Simulation summary

With harmonic transition-state theory on r2SCAN+rVV10//rev-vdW-DF2, we obtain for the reaction SiI3N(CH3)2* → N(CH3)2* + SiI3* on Si-terminated hexagonal MoSi2(10-11) (remark: the same calculation in rev-vdW-DF2 missed its lab check on barriers) a log10 k_f(200 °C) in s⁻¹ of -2.3, a log10 k_f(300 °C) in s⁻¹ of 0.3, a log10 k_f(400 °C) in s⁻¹ of 2.1 and a log10 of the probability of reaction per surface impingement from the gas at 300 °C of -11.1. With DD-PBE0 on HSE06 geometries, we obtain for the Y-F pair (Y_{Zr}–F_{O}) in baddeleyite (zirconium(IV) oxide) (charge -1, spin 1/2, on the O site with 3 Zr at a mean 2.09 Å, about C1 symmetry, nucleus: Zr with 6 O at 2.09 to 2.30 Å and 1 F at 2.18 Å, with the most spin) a Voronoi spin population of the atom of 0.324 electrons. With harmonic transition-state theory on r2SCAN+rVV10//rev-vdW-DF2, we obtain for cyclo[C(CF₃)CHC(CF₃)OSiO]* ring-opening to SiOC(CF₃)(CHC(CF₃)(O))* over Cu(111) (remark: the same calculation in rev-vdW-DF2 missed its lab check on barriers; only an estimate, as no saddle converged) a log10 k_f(200 °C) in s⁻¹ of 4.0, a log10 k_f(300 °C) in s⁻¹ of 5.5, a log10 k_f(400 °C) in s⁻¹ of 6.6 and a 300 °C reverse rate constant, log10(k/s⁻¹) of 12.1. Calculations on the Zr-Al pair (Zr_{Si}–Al_{Si}) in α-quartz silicon(IV) oxide (total spin moment of 1 μB in the 0 charge state and 0 μB in the -1 charge state) with hybrid DFT (HSE06) (remark: the pair isn't bound at some charges; such barriers missed their lab check, and real ones can be far lower) yield an E_b (Marcus), hole capture, q = -1 of 0.02 eV. Calculations on a Ga vacancy near the interface of pseudomorphic Al0.5Ga0.5N on GaN(0001) (3.6 Å into the GaN from interface 1, the Ga face, (0001), of GaN against Al0.5Ga0.5N, at a site bonded to 4 N) with hybrid DFT (HSE06) (remark: one site in one model; this method missed its lab check) yield an isotropic part of the 14N hyperfine tensor at the atom with the largest spin, charge state -1 of 18.8 MHz. With hybrid DFT (HSE06), we obtain for the Ta-Al pair (Ta_{Hf}–Al_{Hf}) in ferroelectric orthorhombic hafnium(IV) oxide (charge -1, spin 1/2, about C1 symmetry, nucleus: O with 1 Ta at 2.11 Å and 3 Hf at 2.12 to 2.26 Å, 2.11 Å from the atom with the most spin) (remark: the electron may be partly the host's own; the sign means little, as η is near 1) a nuclear quadrupole coupling constant of ¹⁷O of -0.98 MHz and a quadrupolar asymmetry parameter η_Q of 0.95. Calculations on the metal atom (of those within 4 Å) whose 1s level changes most at interstitial H (charge +1) in a-InGaZnO₄ obtained at a quenching rate of 3 K ps⁻¹ with LAK ΔSCF on r2SCAN geometries (remark: not checked against measurements; a learned potential made the glass; most sites include a lasting rearrangement of the glass) yield a site-to-site variation (1σ) in the Zn 2p core-level shift across the 7 sites where the atom in question is Zn of 0.35 eV. Calculations on the N-Al pair (Nᵢ–Al_{Ga}) in wurtzite gallium mononitride (charge-state-specific ground-state geometry) with DFT (r2SCAN) (remark: not checked against measurements) yield a minimum principal component of the elastic dipole tensor, charge state +1, Fermi level at the valence band maximum (positive for expansion) of 9.6 eV, an intermediate principal value of the elastic dipole tensor (positive = expansive) for charge state +1, Fermi level at the VBM of 11.7 eV and a P_max(q = +1, E_F = E_VBM), largest eigenvalue of the elastic dipole tensor (positive = expansion) of 19.5 eV. With RPBE//rev-vdW-DF2, we obtain for OH overlayer on Ir(100) (slab area 1.19 × 10⁻¹⁴ cm² per cell) an average formation energy per adsorbate at a coverage of 0.8 nm⁻², relative to gas-phase H₂O and H₂ of 0.09 eV, an average formation energy per adsorbate at a coverage of 5.0 nm⁻², relative to gas-phase H₂O and H₂ of -0.02 eV, an average formation energy per adsorbate at a coverage of 6.7 nm⁻², relative to gas-phase H₂O and H₂ of -0.03 eV, an average formation energy per adsorbate at a coverage of 11.8 nm⁻², relative to gas-phase H₂O and H₂ of 0.22 eV, an average formation energy per adsorbate at a coverage of 13.4 nm⁻², relative to gas-phase H₂O and H₂ of 0.32 eV and an average formation energy per adsorbate at a coverage of 14.3 nm⁻², relative to gas-phase H₂O and H₂ of 0.46 eV. Calculations on the reaction Ru(CH2CHCHCH2)(PhEt)* → Ru(CH2CHCHCH2)* + PhEt* on Ru(0001) precovered with 0.6 PhEt per nm² (1.59 nm² cell, PhEt: ethylbenzene) with rev-vdW-DF2 (remark: this method missed its lab check on clean surfaces' barriers; the clean surface was searched harder than the layer; the top lies below the separated reactants or products) yield a coverage-induced shift of the transition-state energy from its clean-surface value, both relative to the gas phase of 0.09 eV. Calculations on the Li-Cl pair (Li_{Ga}–Cl_{O}) in β-gallium sesquioxide (defect charge 0, electron spin 1/2, Ga site with 4 Ga–O bonds averaging 1.84 Å and O site with 3 O–Ga bonds averaging 1.91 Å, symmetry approx. C1) with PBEsol on HSE06 geometries yield an integrated spin density summed over all Cl sites of 0.02 electrons, an integrated spin density summed over all Ga sites of -0.02 electrons, an integrated spin density summed over all Li sites of 0.00 electrons and an integrated spin density summed over all O sites of 1.00 electrons. With DFT (r2SCAN), we obtain for Hf on V's site in V2AlC (P63/mmc) (remark: not checked against measurements) a defect formation energy of dissolved Hf, chemical potentials fixed by bulk Hf and bulk V of 0.34 eV.